At the r2SCAN level, Na₂NiH₅ (P4/mmm) shows a formation energy per atom of -0.25 eV/atom.

At the r2SCAN+rVV10 shifted to the HSE06 gap level, Tl₃BiI₄Br₂ (C2) shows a calculated energy difference ΔE (absorption onset minus band gap) of 0.31 eV, an E_onset (direct absorption, α = 10/μm) of 3.24 eV, a direct-transition absorption coefficient α(589 nm) of 0.00 per μm and an ideal solar conversion efficiency of a 0.5 micron thick PV cell without phonon-assisted absorption of 5.3 %.